First-principles data

[PBEsol] K2ReCl3Br3 (R3m) (remark: doubtful: it includes the strain energy of another functional's geometry): formation energy = -1.2 eV/atom
[PET-MAD-S 1.6 (machine-learned potential)] ZnGeN2 (R3m): formation energy = -0.2 eV/atom
[PBE] CuGaF4 (Cmmm): formation energy = -2.0 eV/atom
[HSE06] HfZr3O8 (C222): calculated band gap = 5.7 eV
[PBEsol] In4Al2P3N3 (Cm): density of states within about 0.4 eV of the Fermi level = 0.070 states/eV per atom, shear modulus (Hill average) = 42.56 GPa, Young's modulus (Hill average) = 112.0 GPa
[r2SCAN] Ga6P5As (P3m1): lowest optical phonon at the zone centre (negative if imaginary) = 47.82 cm⁻¹, mean electronic relative permittivity = 9.457, long-wavelength refractive index (mean over directions) = 3.075
[MACE-MPA-0 (machine-learned potential)] Sr3V2O5Br2 (I4/mmm) (remark: doubtful: it relaxed to a cell whose proportions differ from the given one's by over 8%): lowest optical phonon at the zone centre (negative if imaginary) = -47.77 cm⁻¹
[PBE] 4H-SiC (P6_3mc), under biaxial strain of +1.6% in the (0001) plane: lowest optical phonon at the zone centre (negative if imaginary) = 190.7 cm⁻¹, mean electronic relative permittivity = 7.205 [observed: unstrained SiC (4H, P63mc): electronic permittivity 6.78 (along c)]